Q: What does HSE06 (relaxed in HSE06) give for substitutional N at the O site in low-density amorphous InGaZnO₄ (ρ = 4.75 g/cm³) (averaged over sites) (remark: a learned potential made the glass; not checked against measurements, and a related check on crystals missed; the RPA puts such levels lower in energy)?
A: The transition level below conduction band (+1/-1) is 1.00 eV.